compound, space group, case, theory, remark, result, experiment
hexagonal Nb3MoCo3, "P6mm, hexagonal", -, PBEsol, -, cell volume per atom 13.8 Å³/atom, -
tetragonal Y2InGaAl4, "P4/mmm, tetragonal", -, r2SCAN, -, cell volume per atom 20.0 Å³/atom, -
monoclinic BaMg3Ga2, "C2/m, monoclinic", "(110)-oriented surface, 8.8-Å-thick slab", r2SCAN, -, ⟨dNN⟩ 2.811 Å; z_max − z_min of the slab's atomic positions 8.102 Å; minimum distance between any two atoms 2.487 Å, -
A15 Mo3Ge, -, "substitutional Mg on the Ge site, 1 of 8 replaced", optB88-vdW, doubtful: it includes the strain energy of another functional's geometry, energy of substitution 0.91 eV, -
chalcopyrite CdSnP2, I-42d, "F substituting for P, 1 in 16", r2SCAN, -, energy of substitution -1.98 eV, -
cubic Hf3N4, I-43d, "As substituting for N, 1 in 16", HSE06, doubtful: this method may have relaxed the cell to another structure than the given one, calculated width of the largest electronic gap close to EF 1.784 eV; calculated electronic gap between occupied and empty levels 1.784 eV, "undoped Hf3N4 (cubic Th3P4 type, I-43d): band gap 1.8 eV (nearly direct; spectroscopy combined with theory, soft X-ray spectroscopy)"
γ-indium monoselenide, "R3m, rhombohedral", "substitutional Ni on the In site (site 2 of 2), 1 of 14 replaced", r2SCAN+rVV10, -, unit-cell edge length a 4.013 Å; unit-cell edge length c 24.93 Å; average distance from the dopant site to its 4 nearest neighbors 2.381 Å; relative variation of the volume per atom -1.861 %, -
La4CuO7, C2/m, -, PBEsol, -, D(E) averaged from about 0.4 eV below to about 0.4 eV above EF 0.062 states/eV per atom; shear modulus (VRH average) 55.36 GPa; aggregate Young's modulus Y (VRH) 145.3 GPa; Poisson's ratio (Hill) 0.312, -